{"compound": "TiPd7", "space_group": "No. 12", "system": "Ni on the Pd site (NiPd) (next to 12 Pd), 1 in 28", "method": "r2SCAN+rVV10", "substitution energy [eV]": 0.4}
{"compound": "Cs6AgAuO2", "space_group": "No. 187", "method": "LDA", "remark": "doubtful", "hole mass (harmonic mean over directions) [m_e]": 8.873}
{"compound": "CdCN2", "space_group": "No. 166", "system": "(11-20) face, 12.3 Å film", "method": "GAM", "electron affinity [eV]": 2.7}
{"compound": "KZrO3", "space_group": "No. 12", "method": "HSE06", "bulk modulus [GPa]": 108}
{"compound": "AgPd4Sn", "space_group": "No. 146", "method": "AM05", "density of states within about 0.4 eV of the Fermi level [states/eV per atom]": 0.592}
{"compound": "KNbO3", "space_group": "No. 99", "system": "Hf on the Nb site (HfNb), 1 in 6", "method": "DD-RSH-CAM", "computed widest gap near the Fermi level [eV]": 3.284, "computed gap between filled and empty levels [eV]": 0.000, "net spin moment of the cell [μB]": 1, "largest spin moment on one atom [μB]": 0.161}
{"compound": "Co3NiO8", "space_group": "No. 166", "system": "2D sheet, 1 layer", "method": "r²SCAN", "ionization energy [eV]": 8.2}
{"compound": "NbBSe", "space_group": "No. 166", "system": "2D sheet, 1 layer", "method": "vdW-DF-C09", "density of states within about 0.2 eV of the Fermi level [states/eV per atom]": 0.241}
{"compound": "MoAs2", "space_group": "No. 12", "system": "(010) face, 8.2 Å film", "method": "GAM", "density of states within about 0.2 eV of the Fermi level [states/eV per atom]": 0.617}
{"compound": "TiPtCuAl", "space_group": "No. 216", "system": "(110) face, 6.5 Å film", "method": "r2SCAN+SOC", "work function [eV]": 4.5}
{"compound": "MgZrRhAl", "space_group": "No. 216", "system": "Hg on the Al site (HgAl), 1 in 8", "method": "PBEsol", "substitution energy [eV]": 1.0}
{"compound": "Li2ZnSiS2Te2", "space_group": "No. 5", "method": "LDA", "mean electron effective mass [m_e]": 0.31}
{"compound": "Y5CuGa4", "space_group": "P4/mmm", "system": "(110) surface, 7.4 Å film", "method": "r²SCAN", "mean distance to the nearest neighbour [Å]": 3.017, "distance between the film's outermost nuclei [Å]": 5.342, "shortest distance between two atoms [Å]": 2.789}
{"compound": "Sr2Ga3", "space_group": "No. 43", "method": "BEEF-vdW", "density of states within about 0.4 eV of the Fermi level [states/eV per atom]": 0.543}
{"compound": "CuAlTe2", "space_group": "No. 122", "system": "Ir on the Cu site (IrCu), 1 in 8", "method": "HSE06", "remark": "doubtful: it includes the strain energy of another functional's geometry", "substitution energy [eV]": 2.8}
{"compound": "Ga3Al3B2P8", "space_group": "No. 160", "method": "TM", "remark": "doubtful: it includes the strain energy of another functional's geometry", "formation energy [eV/atom]": -0.2}
{"compound": "MgSn5Te6", "space_group": "No. 12", "system": "(010) face, 13.2 Å film", "method": "r²SCAN", "mean distance to the nearest neighbour [Å]": 2.956, "distance between the film's outermost nuclei [Å]": 11.32, "shortest distance between two atoms [Å]": 2.845}
{"compound": "V3C2", "space_group": "No. 63", "system": "Fe on the vanadium site (Fe_V) (4-fold site), 1 in 18", "method": "r2SCAN+rVV10", "substitution energy [eV]": 2.0}
{"compound": "Pt4Pd4Bi", "space_group": "No. 139", "system": "neutral Pd vacancy (VPd), 27-atom cell, from the pure elements", "method": "HSE06", "remark": "doubtful: it includes the strain energy of another functional's geometry", "formation energy [eV]": 1.1}
{"compound": "MoAl5", "space_group": "P6322", "system": "Ti substituting for Al (site 3 of 3), 1 in 30", "method": "GAM", "substitution energy [eV]": 0.0}
{"compound": "NiBiF5", "space_group": "No. 15", "system": "Pb on the Bi site (PbBi), 1 in 4", "method": "r2SCAN+rVV10", "remark": "not the ground state", "net spin moment of the cell [μB]": 7, "largest spin moment on one atom [μB]": 1.704}
{"compound": "Bi2O2Te", "space_group": "No. 139", "system": "Cl on the O site (ClO), 1 in 10", "method": "PBEsol", "density of states within about 0.4 eV of the Fermi level [states/eV per atom]": 0.144}
{"compound": "HfGaS", "space_group": "No. 129", "system": "neutral native S interstitial (S_i), 48-atom cell", "method": "r2SCAN+D3(BJ)-ATM", "density of states within about 0.4 eV of the Fermi level [states/eV per atom]": 0.240}
{"compound": "orthorhombic-I HfO2", "space_group": "Pbca", "system": "(010) surface, 15.0 Å film", "method": "N12", "remark": "doubtful: it includes the strain energy of another functional's geometry", "surface energy [J/m2]": 1.8}